Within hybrid DFT (HSE06), interstitial O near the interface of amorphous SiO2 on amorphous InGaZnO4 (3.7 Å into the amorphous InGaZnO4 from interface 1, bonded to 1 O at charge +2, bonded to 2 Ga + 1 In at charge -2) (remark: one site in one model; the glass itself may hold the carrier; includes a wider rearrangement of the stack; the defect moves or rebonds away from this site; not converged with the cell's size; its depth differs with its charge; this method missed its lab check) is found to have a (+2/0) charge transition level above the VBM of amorphous InGaZnO4 of 1.65 eV, a thermodynamic transition level (+2/0), energy below the conduction band minimum of amorphous InGaZnO4 of 0.98 eV, a (+2/0) charge transition level above the VBM of amorphous SiO2 of 2.02 eV, a thermodynamic transition level (+2/0), energy below the conduction band minimum of amorphous SiO2 of 5.45 eV, a (0/-2) charge transition level above the VBM of amorphous InGaZnO4 of 1.99 eV and a thermodynamic transition level (0/-2), energy below the conduction band minimum of amorphous InGaZnO4 of 0.63 eV.